Simulation summary

| Crystal | Symmetry | Case | experiment | Method | Result |
|---|---|---|---|---|---|
| WAl2 | Cmcm | - | - | HSEsol | DOS within ~0.2 eV of E_F 0.172 states/eV per atom |
| Ti2Te | P6_3/mmc | - | - | mBEEF | DOS within ~0.2 eV of E_F 0.711 states/eV per atom |
| CoAl4 | I4/mmm | strained +2.25% in shear between [110] and [001] | - | PBEsol | DOS within ~0.2 eV of E_F 0.432 states/eV per atom; direction-averaged ω_p 6.569 eV; directionally averaged resistivity–mean free path product 9.287 10⁻¹⁶ Ω m²; E(ε) − E(0) 1.201 meV/atom; stress in shear 1.179 GPa |
| Mg2Y3Sc | P4/mmm | -1.5% uniaxial strain along [100] | - | PBEsol | DOS within ~0.2 eV of E_F 1.433 states/eV per atom; E(ε) − E(0) 0.485 meV/atom; uniaxial stress (tension positive) -0.461 GPa |
| Ru2Pt3Ag | P4/mmm | cell parameters taken from Ru2Ni3Ag | - | HSE06 | DOS within ~0.2 eV of E_F 0.713 states/eV per atom |
| In3GaNSb3 | Pm | - | - | r2SCAN | DOS within ~0.2 eV of E_F 0.268 states/eV per atom |
| FeCo4 | I4/m | - | - | PBEsol+SOC | DOS within ~0.2 eV of E_F 1.035 states/eV per atom; maximum local spin moment 2.485 μ_B; largest orbital moment magnitude on any atom 0.072 μ_B |
| Ag3Sn | I4/mmm | - | - | r2SCAN+rVV10 | DOS within ~0.2 eV of E_F 0.268 states/eV per atom; Fermi-surface average of v_F 9.735 10⁵ m/s |
| CoPdGe4 | R-3m | - | - | PBEsol | DOS within ~0.2 eV of E_F 0.351 states/eV per atom |
| V3Mo3Si2 | R32 | - | - | HSE06 | DOS within ~0.2 eV of E_F 0.281 states/eV per atom |
| Pd | Fm-3m | -1.6% biaxial strain in the (110) plane | unstrained Pd (Fm-3m): plasma energy 5.5 eV | LAK | DOS within ~0.2 eV of E_F 2.246 states/eV per atom; Fermi-surface average of v_F 2.681 10⁵ m/s; direction-averaged ω_p 6.708 eV; directionally averaged resistivity–mean free path product 4.946 10⁻¹⁶ Ω m²; E(ε) − E(0) 3.779 meV/atom; avg. in-plane stress (+ = tension) -2.424 GPa |
| PtAl5 | C2/m | - | - | HSE06 | DOS within ~0.2 eV of E_F 0.287 states/eV per atom |